{"compound": "BiCo2SbS2(001) surface", "space_group": "P21", "method": "RPBE", "ΔE_H (RPBE) [eV]": 0.35}
{"compound": "Si5As3H", "space_group": "P-3m1", "method": "DFT-r2SCAN", "crystal density [g/cc]": 3.02, "decomposition energy (negative if stable) [meV atom⁻¹]": 32, "cohesive energy of the solid [eV atom⁻¹]": 3.86}